Task: estimate the scalar-relativistic MP2 result for an isolated pair of neutral Co and Rb atoms (lowest electronic state found, relative to the separate atoms) (remark: not checked against measurements; far from CCSD(T), as second order isn't enough).
Answer: V(r = 1.3 Å) 21.60 eV, V(r = 1.4 Å) 11.80 eV, V(r = 1.5 Å) 6.452 eV, V(r = 1.6 Å) 4.881 eV and V(r = 1.8 Å) 1.284 eV

Q: What does RPBE//r2SCAN+rVV10 give for the reaction Y* + 3 F* + 2 C2H6(g) → Y vacancy + YF(C2H5)2(g) + 2 HF(g) at a top Y atom (originally bonded to 8 F) on YF₃(010) surface (1.66 nm² surface cell) (remark: r2SCAN+rVV10 missed its lab check on which materials etch)?
A: The overall reaction energy per atom removed is 8.96 eV.

Task: estimate the RPBE//r2SCAN+rVV10 result for the reaction Ge2H6(g) → GeH3* + GeH3* (dissociative adsorption) at neighbouring atoms of two dimers in one row (bare Ge and bare Ge) on otherwise hydrogen-covered silicon (001)-(2×1) surface (2.36 nm² surface cell) (remark: not checked against measurements).
Answer: adsorption energy prior to reaction, negative for binding 0.13 eV and ΔE_rxn from the separated reactants to the product -1.64 eV

Q: What does r²SCAN give for an interstitial Co atom in 3C-gallium phosphide?
A: The nearest-neighbour distance d_NN of Co (neighbour: Ga), charge +1 is 2.46 Å and the nearest-neighbour distance d_NN of Co (neighbour: P), charge 0 is 2.22 Å.